1. alpha-aluminum oxide [R3̄c, no. 167], ruthenium at an interstitial site (Ruᵢ), charge -2, atom: Al with 4 O at 1.78 to 2.32 Å and 1 Ru at 2.18 Å, 2.2 Å from the defect: r2SCAN ΔSCF (remark: such values missed their lab check, which had only other elements) Al 2p binding energy shift with respect to the pristine bulk -2.50 eV, initial-state Al 2p binding-energy shift with respect to the pristine crystal -1.97 eV, final-state contribution to the Al 2p core-level shift relative to the perfect crystal -0.53 eV